CCSD(T)//ωB97X-D3(BJ) predicts that the TaCl4 + NH2 dissociation channel of the isolated TaCl4(NH2) molecule (remark: not checked against measurements) has a bond strength (BDE, 0 K) of 3.67 eV. CCSD(T)//ωB97X-D3(BJ) predicts that the reaction Ge(GeH3)Cl3(g) → Ge(GeH3)Cl2(g) + Cl(g) (remark: not checked against measurements) has a bond strength (BDE, 0 K) of 3.89 eV. PBE0-D3(BJ)//ωB97X-D3(BJ) gives NbCl5·THF(g) → NbCl5(g) + THF(g) (thf: tetrahydrofuran) (remark: not checked against measurements) a bond strength (BDE, 0 K) of 0.92 eV. PBE0-D3(BJ)//ωB97X-D3(BJ) predicts that the gas-phase dissociation MnCp(C2H4)(CO)2 → Mn(C2H4)(CO)2 + Cp (remark: not checked against measurements; the double hybrid and the other functionals disagree) has a bond strength (BDE, 0 K) of 3.36 eV. CCSD(T)//ωB97X-D3(BJ) gives the reaction WCl4Br(g) → WCl3Br(g) + Cl(g) (remark: not checked against measurements; some of this molecule's thresholds have a large triples correction) a bond strength (BDE, 0 K) of 2.71 eV. CCSD(T)//ωB97X-D3(BJ) predicts that the gas-phase dissociation SbCl3(NMe3) → SbCl3 + NMe3 (remark: not checked against measurements) has a bond strength (BDE, 0 K) of 0.64 eV. PBE0-D3(BJ)//ωB97X-D3(BJ) predicts that the gas-phase dissociation MnCp(CO)2(PH3) → MnCp(CO)(PH3) + CO (remark: not checked against measurements; the double hybrid and the other functionals disagree; a ground state's spin is unsure) has a bond strength (BDE, 0 K) of 1.94 eV. PBE0-D3(BJ)//ωB97X-D3(BJ) gives the gas-phase dissociation MgCp(NEt2) → Mg(NEt2) + Cp (remark: not checked against measurements) a bond strength (BDE, 0 K) of 3.50 eV. r2SCAN-D4//ωB97X-D3(BJ) gives the gas-phase dissociation Cu(nacnac)(NCMe) → Cu(nacnac) + MeCN (NCMe: acetonitrile, nacnac: N,N'-dimethyl-2,4-pentanediiminato) (remark: not checked against measurements) a bond strength (BDE, 0 K) of 1.29 eV. ωB97M-V//ωB97X-D3(BJ) predicts that the gas-phase dissociation LaCl3(PMe3) → LaCl2(PMe3) + Cl (remark: not checked against measurements) has a bond strength (BDE, 0 K) of 5.70 eV. PBE0-D3(BJ)//ωB97X-D3(BJ) gives the gas-phase dissociation LaCl2(NHtBu) → LaCl2 + NHtBu (remark: not checked against measurements) a bond strength (BDE, 0 K) of 3.88 eV. PBE0-D3(BJ)//ωB97X-D3(BJ) gives the gas-phase dissociation LaCl2(NEt2) → LaCl2 + NEt2 (remark: not checked against measurements) a bond strength (BDE, 0 K) of 3.60 eV. r2SCAN-D4//ωB97X-D3(BJ) predicts that the Cr(C2H4)(CO)3 + CO dissociation channel of the isolated Cr(C2H4)(CO)4 molecule (remark: not checked against measurements) has a bond strength (BDE, 0 K) of 1.89 eV. PBE0-D3(BJ)//ωB97X-D3(BJ) gives the gas-phase dissociation Zr(OMe)4(PH3) → Zr(OMe)3(PH3) + OCH3 (remark: not checked against measurements) a bond strength (BDE, 0 K) of 4.51 eV. B2GP-PLYP-D3(BJ)//ωB97X-D3(BJ) gives the gas-phase dissociation VEt3(OH) → VEt2(OH) + C2H5 (remark: not checked against measurements) a bond strength (BDE, 0 K) of 2.15 eV. r2SCAN-D4//ωB97X-D3(BJ) predicts that the Cr(CO)4(PF3) + CO dissociation channel of the isolated Cr(CO)5(PF3) molecule (remark: not checked against measurements) has a bond strength (BDE, 0 K) of 2.00 eV. B2GP-PLYP-D3(BJ)//ωB97X-D3(BJ) predicts that the gas-phase dissociation La(NH2)(NEtMe)2 → La(NH2)(NEtMe) + NEtMe (remark: not checked against measurements) has a bond strength (BDE, 0 K) of 3.50 eV. CCSD(T)//ωB97X-D3(BJ) gives the gas-phase dissociation SnCl3(OMe) → SnCl2(OMe) + Cl (remark: not checked against measurements) a bond strength (BDE, 0 K) of 3.64 eV. B2GP-PLYP-D3(BJ)//ωB97X-D3(BJ) gives the gas-phase dissociation Pt(CO)3(py) → Pt(CO)3 + pyridine (py: pyridine) (remark: not checked against measurements) a bond strength (BDE, 0 K) of 0.46 eV. PBE0-D3(BJ)//ωB97X-D3(BJ) predicts that the gas-phase dissociation W(CO)4(NMe3) → W(CO)3(NMe3) + CO (remark: not checked against measurements) has a bond strength (BDE, 0 K) of 1.93 eV. ωB97M-V//ωB97X-D3(BJ) predicts that the mono-pyridine adduct Co(CO)(NO)(py) dissociating in the gas phase to Co(CO)(NO) and free pyridine (py: pyridine) (remark: not checked against measurements; spin-contaminated) has a bond strength (BDE, 0 K) of 1.27 eV. ωB97M-V//ωB97X-D3(BJ) predicts that the gas-phase dissociation La(NH2)(NMe2)2 → La(NH2)(NMe2) + NMe2 (remark: not checked against measurements) has a bond strength (BDE, 0 K) of 3.52 eV. r2SCAN-D4//ωB97X-D3(BJ) gives the gas-phase dissociation SbMe2(NEt2) → SbMe(NEt2) + CH3 (remark: not checked against measurements) a bond strength (BDE, 0 K) of 2.17 eV. r2SCAN-D4//ωB97X-D3(BJ) gives the gas-phase dissociation Hf(OMe)4(py) → Hf(OMe)4 + pyridine (py: pyridine) (remark: not checked against measurements) a bond strength (BDE, 0 K) of 0.67 eV. r2SCAN-D4//ωB97X-D3(BJ) predicts that the gas-phase dissociation WO2(OtBu)2 → WO2(OtBu) + OtBu (remark: not checked against measurements) has a bond strength (BDE, 0 K) of 4.76 eV. CCSD(T)//ωB97X-D3(BJ) predicts that the gas-phase dissociation BCl2(OtBu) → BCl(OtBu) + Cl (remark: not checked against measurements) has a bond strength (BDE, 0 K) of 5.04 eV. B2GP-PLYP-D3(BJ)//ωB97X-D3(BJ) gives the gas-phase dissociation NbCl4(OiPr) → NbCl4 + OiPr (remark: not checked against measurements) a bond strength (BDE, 0 K) of 3.66 eV. CCSD(T)//ωB97X-D3(BJ) predicts that the gas-phase dissociation C2F5CH=CH2 → C2F5 + C2H3 (parent molecule: 3,3,4,4,4-pentafluoro-1-butene) (remark: not checked against measurements) has a bond strength (BDE, 0 K) of 4.57 eV. CCSD(T)//ωB97X-D3(BJ) gives the reaction Si2Br6(g) → SiBr3SiBr2(g) + Br(g) (parent molecule: hexabromodisilane) (remark: not checked against measurements) a bond strength (BDE, 0 K) of 3.77 eV. ωB97M-V//ωB97X-D3(BJ) predicts that the gas-phase dissociation BMe2(acac) → BMe2 + acac (acac: acetylacetonato) (remark: not checked against measurements) has a bond strength (BDE, 0 K) of 5.67 eV. CCSD(T)//ωB97X-D3(BJ) gives the gas-phase dissociation SiCl3(NHtBu) → SiCl3 + NHtBu (remark: not checked against measurements) a bond strength (BDE, 0 K) of 4.55 eV. ωB97M-V//ωB97X-D3(BJ) predicts that the gas-phase dissociation ScH(iPr)2 → Sc(iPr)2 + H (remark: not checked against measurements) has a bond strength (BDE, 0 K) of 3.33 eV.